Simulation summary

crystal; case; theory; remark; result
am-InGaZnO4; "O atom (bonded to 3 In and 1 Zn; to 2 In and 1 Zn without the defect; 3.21 Å from the defect) at interstitial H (charge -1; as a hydroxyl; nearest metals Zn at 2.3 Å, Zn at 2.5 Å, Zn at 2.6 Å, In at 2.7 Å and Ga at 3.3 Å)"; HSE06 on r²SCAN geometries; "such values missed their lab check; a learned potential made the glass; it may ionize in a larger cell; metals trap two of the electrons, and in HSE06 such forms are almost never as stable as charge +1"; quadrupole coupling C_Q of ¹⁷O 2.88 MHz
amorphous In-Ga-Zn oxide (In:Ga:Zn = 4:2:3); "O atom (bonded to 2 In and 2 Zn; 3.02 Å from the defect) at an O vacancy (charge 0; the missing O was bonded to 4 In; nearest metals In at 2.2 Å, In at 2.2 Å, In at 2.4 Å, In at 2.4 Å and In at 3.1 Å)"; LAK on r²SCAN geometries; "such values missed their lab check; a learned potential made the glass"; quadrupole coupling C_Q of ¹⁷O 3.94 MHz
amorphous mixed oxide of indium, gallium and zinc in the atomic proportions 3:1:2; "O atom (bonded to 3 In and 1 Ga; 3.83 Å from the defect) at interstitial H (charge +1; as a hydroxyl; nearest metals Zn at 2.3 Å, Ga at 2.4 Å, Zn at 2.7 Å, In at 2.8 Å and Ga at 2.9 Å)"; HSE06 on r²SCAN geometries; "such values missed their lab check; a learned potential made the glass; the sign means little, as η is near 1"; quadrupole coupling C_Q of ¹⁷O -3.60 MHz
amorphous mixed oxide of indium, gallium and zinc in the atomic proportions 2:1:2; "O atom (bonded to 4 In; 3.58 Å from the defect) at an O vacancy holding one H (charge -1; as H on metal; the missing O was bonded to 3 In; nearest metals In at 2.1 Å, In at 2.1 Å, In at 2.2 Å, Ga at 3.3 Å and In at 3.3 Å)"; HSE06 on r²SCAN geometries; "such values missed their lab check; a learned potential made the glass; metals trap two of the electrons, and in HSE06 such forms are almost never as stable as charge +1"; quadrupole coupling C_Q of ¹⁷O -2.84 MHz
amorphous In-Ga-Zn oxide (In:Ga:Zn = 2:1:1); "O atom (bonded to 2 Ga and 2 Zn; 3.25 Å from the defect) at an O vacancy (charge 0; the missing O was bonded to 2 In and 2 Zn; nearest metals Zn at 1.6 Å, Zn at 1.9 Å, In at 2.1 Å, In at 2.5 Å and Ga at 3.4 Å)"; LAK on r²SCAN geometries; "such values missed their lab check; a learned potential made the glass"; quadrupole coupling C_Q of ¹⁷O 1.77 MHz
amorphous mixed oxide of indium, gallium and zinc in the atomic proportions 1:2:1; "O atom (bonded to 2 In and 1 Ga; 3.66 Å from the defect) at interstitial H (charge -1; as H on metal; nearest metals Zn at 1.7 Å, Ga at 1.9 Å, Zn at 2.6 Å, Ga at 2.9 Å and In at 3.0 Å)"; HSE06 on r²SCAN geometries; "such values missed their lab check; a learned potential made the glass; usually not the lowest form at this charge; includes a lasting rearrangement of the glass"; quadrupole coupling C_Q of ¹⁷O 5.17 MHz
a-GaZnO (Ga:Zn = 5:1); "O atom (of a hydroxyl; neighbours Ga at 2.08 Å (which has 5 O), Ga at 2.10 Å (5 O), Ga at 2.14 Å (5 O); H at 0.970 Å; 0.97 Å from the defect) at interstitial H (charge +1; as a hydroxyl; nearest metals Ga at 2.5 Å, Ga at 2.5 Å, Zn at 2.5 Å, Zn at 2.5 Å and Ga at 2.6 Å)"; r²SCAN; "such values missed their lab check; a learned potential made the glass; includes a lasting rearrangement of the glass"; "quadrupole coupling C_Q of ¹⁷O -5.59 MHz; field-gradient asymmetry η 0.08"
a-InZnO (In:Zn = 1:2); "O atom (bonded to 1 In and 3 Zn; 3.34 Å from the defect) at an O vacancy holding two H (charge +2; as one H on metal and a hydroxyl; the missing O was bonded to 2 In and 2 Zn; nearest metals Zn at 2.0 Å, In at 2.1 Å, In at 2.6 Å, Zn at 3.0 Å and Zn at 3.0 Å)"; LAK on r²SCAN geometries; "such values missed their lab check; a learned potential made the glass"; quadrupole coupling C_Q of ¹⁷O -2.67 MHz
amorphous In-Ga oxide (In:Ga = 3:1); "O atom (bonded to 2 In and 1 Ga; to 3 In and 1 Ga without the defect; 2.48 Å from the defect) at an O vacancy (charge +2; the missing O was bonded to 3 In and 1 Ga; nearest metals In at 2.4 Å, In at 2.4 Å, In at 2.7 Å, Ga at 3.0 Å and Ga at 3.5 Å)"; HSE06 on r²SCAN geometries; "such values missed their lab check; a learned potential made the glass; includes a lasting rearrangement of the glass; the sign means little, as η is near 1"; quadrupole coupling C_Q of ¹⁷O 4.85 MHz
amorphous mixed oxide of indium, gallium and zinc in the atomic proportions 5:1:3; "O atom (bonded to 3 In and 1 Ga; 3.14 Å from the defect) at an O vacancy (charge 0; the missing O was bonded to 3 In and 1 Zn; nearest metals In at 1.7 Å, In at 1.8 Å, In at 2.7 Å, Zn at 2.7 Å and In at 3.6 Å)"; HSE06 on r²SCAN geometries; "such values missed their lab check; a learned potential made the glass"; quadrupole coupling C_Q of ¹⁷O -1.79 MHz
amorphous mixed oxide of indium, gallium and zinc in the atomic proportions 1:1:2; O atom (bonded to 2 In and 2 Zn at 2.02 to 2.23 Å), defect-free quenched configuration #4; HSE06 on r²SCAN geometries; "such values missed their lab check; a learned potential made the glass; the sign means little, as η is near 1"; quadrupole coupling C_Q of ¹⁷O -1.91 MHz